According to r2SCAN + spin-orbit coupling, Rb3AlF6 [C2/m] has a valence-band spin splitting Δ$_v$ of 0.00 meV, an α (VB spin splitting) of 0.00 eV Å, a SOC-induced conduction-band spin splitting of 0.00 meV and a conduction-band spin-splitting coefficient α of 0.00 eV Å.
According to r2SCAN+U+rVV10, C6H18Mn2O16 [P-1] has a hole band mass in a direction inclined at 13° to [001] of 5.1 m_e and a m$_h$* (15° from a*) of 37 m_e.
According to r2SCAN+rVV10, monoclinic NaTl$_2$PaSe$_4$ [P2/m, no. 10] has a V$_{zz}$(Na) of -0.24 ×10²¹ V/m², an asymmetry parameter of the electric field gradient at Na of 0.77, an abs(C$_Q$) for Na of 0.609 MHz, a highest Na NQR frequency of 0.333 MHz, a V$_{zz}$(Pa) of -22.7 ×10²¹ V/m² and an asymmetry parameter of the electric field gradient at Pa of 0.92.
At the r²SCAN level, tetragonal CaAuZnSi$_2$ [I$\bar{4}$m2, no. 119] shows an avg. Bader vol. (Ca) of 13.5 Å3, an avg. Bader vol. (Au) of 24.3 Å3, an avg. Bader vol. (Zn) of 14.7 Å3 and an avg. Bader vol. (Si) of 19.2 Å3.